| Crystal | Space group | Case | Theory | Result |
|---|---|---|---|---|
| InSbS3 | P21/m, No. 11 | - | r²SCAN+rVV10 | modulus of rigidity (G) 9 GPa; elastic modulus (E) 23 GPa |
| Gd2YH3O3 | Imm2, No. 44 | - | r²SCAN | computed energy band gap 3.62 eV |
| Ca2OCl2 | Ibam, No. 72 | - | r²SCAN, averaged at 300 K, over all directions | mean hole effective mass mh* 3.84 m_e |
| HoV6Sn6 | P6/mmm, No. 191 | - | r²SCAN | D_calc 8.23 g/cm³; energy above the convex hull of competing phases 2 meV atom⁻¹; total density of states (TDOS) at EF 0.30 per eV per atom |
| NaCu3TiSe4 | P-43m | temperature: 300, bands: hse06, carriers: electrons, doping: 19 | strained cells' levels (r²SCAN, without spin-orbit coupling) | conduction-band deformation potential 2.1 eV |
| CdMn7In16O32 | P-43m, No. 215 | - | r²SCAN+U | cell volume per atom 13.3 A^3/atom |
| LuHfC2 | R-3m | - | r²SCAN | net magnetization 0.00 μB per atom |
| B2 NiAl | Pm-3m, No. 221 | - | r²SCAN | vF (rms) 7.83 10⁵ m/s; ωp,a 7.34 eV; Drude plasma frequency for E ∥ b 7.34 eV; plasma frequency for light polarized along c 7.34 eV |